First-principles data

Formula & Space group & System & Theory & E_vac − E_CBM [eV] \\
\hline
monoclinic F1 Se1 Tl3 (010) & P2_1/m, monoclinic & 6.3 Å thick film & HSE06 hybrid DFT & 2.95 \\
trirutile NiTa2O6 (100) & - & 9.5 Å thick film & HSE12s & 4.65 \\
BiRhBr6 & C2 & sheet, 2 layers & DFT-LDA & 5.08 \\
orthorhombic Cd1 Te2 Zn1 (110) & Pmc2_1, orthorhombic & 7.7 Å thick film & DFT-LDA & 4.04 \\
orthorhombic Ge1 O4 Si1 (010) & Cmmm, orthorhombic & 9.2 Å thick film & DFT (PBEsol) & 5.53 \\
CdZn4Se3Te2 & Imm2 & (010) surface, 4.2 Å film & DFT (PBEsol) & 3.47 \\
Bi4 Sb2 Se1 Te8 & - & atomically thin sheet & DFT (PBEsol) & 4.48 \\
orthorhombic Ge3 Si1 (010) & Pmm2, orthorhombic & H-capped slab of thickness 19.5 Å & DFT (PBEsol) & 3.95 \\
orthorhombic Ca2 Sn1 Te3 (100) & Immm, orthorhombic & 8.9 Å thick film & DFT-LDA & 3.29 \\
LiIrF6 & R-3 & (10-10) surface, 4.5 Å film & HSE06 hybrid DFT & 7.52 \\
monoclinic Au1 Rb1 S2 Se1 (100) & C2/c, monoclinic & 12.1 Å thick film & sX-LDA & 3.39 \\
CdSnO2 & P21/m & (100) surface, 11.9 Å film & r2SCAN+D3(BJ)-ATM & 3.19 \\
monoclinic As1 Cs1 Cu1 (010) & C2/m, monoclinic & 4.1 Å thick film & DFT-LDA & 2.42 \\
rhombohedral At2 Cd1 & R-3m, rhombohedral & atomically thin sheet, 3 layers thick & r2SCAN+D3(BJ) & 3.98 \\
RbSrCl3 & Pnma & (001) surface, 7.6 Å film & HSE06 hybrid DFT & 1.75 \\
monoclinic Al1 As2 Ga3 Sb2 (010) & Cm, monoclinic & 10.5 Å thick film & sX-LDA & 4.35 \\